Task: estimate the DFT-r2SCAN result for trigonal BaLaO2 (space group No. 164) (remark: the magnetic order is undecided).
Answer: net magnetic moment μ 0.0 μB per atom

Task: estimate the r2SCAN+rVV10 result for LiCaAlF6 (space group P-31c).
Answer: formation enthalpy -3.9 eV/atom

Task: estimate the DFT-r2SCAN result for trigonal Hf3BN5 (space group No. 143).
Answer: mass density 9.01 g/cm³, energy relative to competing phases 190 meV/atom, energy of cohesion 7.04 eV/atom and total DOS at the Fermi energy 0.05 per eV per atom

Task: estimate the DFT-r2SCAN result for a (110)-oriented surface of cubic VW (space group No. 221).
Answer: vacuum work function 4.9 eV

Task: estimate the DFT-r2SCAN result for rhombohedral NaFe4Sb12 (space group No. 146).
Answer: formation enthalpy 0.2 eV/atom

Q: What does r2SCAN+DMFT at 600 K with a fixed double counting, paramagnetic give for Zr2NbGe2 (space group P4/mbm)?
A: The gap in the paramagnetic DMFT spectral function is 0.0 eV, the DMFT mass renormalization is 1.06, the γ per formula unit (DMFT) is 4.4 mJ/(mol K²), the largest unscreened (instantaneous) local moment along one axis within DMFT is 1.73 μ_B and the maximum persistent local magnetic moment along one axis in the paramagnetic state (DMFT) is 0.11 μ_B.

Q: What does r2SCAN+rVV10 give for rhombohedral AlSbO3 (space group No. 148)?
A: The formation enthalpy is -2.4 eV/atom.

Q: What does r2SCAN+U+rVV10 give for tetragonal FeAs2O4 (space group No. 135)?
A: The cell volume per atom is 14 Å3/atom.

Q: What does DFT-r2SCAN give for tetragonal YFe2GeSi (space group No. 107)?
A: The rigidity modulus is 67 GPa and the Young's modulus is 169 GPa.

Q: What does DFT-r2SCAN give for a (170)-oriented surface of orthorhombic Ta3CoB3 (space group No. 63)?
A: The vacuum work function is 4.2 eV.

Task: estimate the r2SCAN+rVV10 result for triclinic ZnSeF6 (space group No. 2).
Answer: formation enthalpy -2.1 eV/atom

Q: What does DFT-r2SCAN give for Heusler Au2MnIn?
A: The theoretical energy gap is 0.0 eV.

Q: What does derived from G0W0 from HSE06 give for NaClF2 (space group R-3m)?
A: The one-shot GW bandgap correction ΔE_g on top of HSE06 is 3.24 eV.

Q: What does r2SCAN+U give for orthorhombic Ba2ZnCoO4 (space group No. 51)?
A: The formation enthalpy is -2.2 eV/atom.

Q: What does the RPA on formation and cohesion (on r2SCAN's orbitals) give for tetragonal FeRhAl2 (space group No. 123)?
A: The ΔE_f^RPA is -0.64 eV/atom and the E_coh (RPA) is 4.72 eV/atom.

Q: What does r2SCAN+rVV10 give for orthorhombic Hf3O5(O2) (space group No. 71)?
A: The theoretical energy gap is 3.2 eV.

Task: estimate the r2SCAN+U result for monoclinic Ca4Ru3VO14 (space group No. 5).
Answer: theoretical min. direct gap 0.30 eV

Q: What does DFT-r2SCAN give for orthorhombic Mg2Pd2H (space group No. 64)?
A: The bulk modulus B is 100 GPa.

Task: estimate the DFT-r2SCAN result for Mn3Pd2 (space group Immm).
Answer: largest local moment 4.06 μ_B, magnetization 0.00 T, spin polarization ratio at the Fermi energy (absolute value) 0.00 % and FM stabilisation energy against the most favourable competing order -208 meV per magnetic atom

Task: estimate the DFT-r2SCAN result for tetragonal YCr2Si2 (space group No. 139).
Answer: rigidity modulus 71 GPa and Young's modulus 173 GPa

Task: estimate the r2SCAN+rVV10 result for monoclinic La2PtO5 (space group No. 14).
Answer: cell volume per atom 13 Å3/atom

Q: What does DFT-r2SCAN give for orthorhombic GeRuO3 (space group No. 36)?
A: The mass density is 7.32 g/cm³, the energy relative to competing phases is 89 meV/atom, the energy of cohesion is 5.10 eV/atom and the total DOS at the Fermi energy is 0.22 per eV per atom.

Q: What does r2SCAN+U give for orthorhombic VAsO3 (space group No. 62)?
A: The net magnetic moment μ is 0.4 μB per atom.

Q: What does DFT-r2SCAN give for tetragonal Ba3RuO5 (space group No. 123)?
A: The mass density is 6.57 g/cm³, the energy relative to competing phases is 0 meV/atom, the energy of cohesion is 5.36 eV/atom and the total DOS at the Fermi energy is 0.19 per eV per atom.

Q: What does r2SCAN+rVV10 give for Hg2OS (space group P2)?
A: The formation enthalpy is -0.5 eV/atom.

Task: estimate the r2SCAN+rVV10 result for orthorhombic CrMnAsF (space group No. 59) (remark: the magnetic order is undecided).
Answer: largest local moment 4.25 μ_B, magnetization 0.00 T, spin polarization ratio at the Fermi energy (absolute value) 0.00 % and FM stabilisation energy against the most favourable competing order -230 meV per magnetic atom

Task: estimate the r2SCAN+rVV10 result for BiSbSe4 (space group P-1).
Answer: cell volume per atom 28 Å3/atom

Task: estimate the DFT-r2SCAN result for a (10-1)-oriented surface of monoclinic Y6Fe3Ni (space group No. 8).
Answer: specific surface energy 0.9 J m-2

Task: estimate the diffusion Monte Carlo on cohesion (with LDA's fixed nodes) result for rhombohedral Ag2BiIO6 (space group No. 148).
Answer: DMC cohesive energy 2.98 eV/atom

Task: estimate the DFT-r2SCAN result for rhombohedral AcAgO2 (space group No. 166).
Answer: bulk modulus B 90 GPa

Task: estimate the DFT-r2SCAN result for orthorhombic LaGaHf2O6 (space group No. 26).
Answer: formation enthalpy -3.3 eV/atom

Task: estimate the r2SCAN+rVV10 result for monoclinic AuSbS2 (space group No. 11).
Answer: cell volume per atom 28 Å3/atom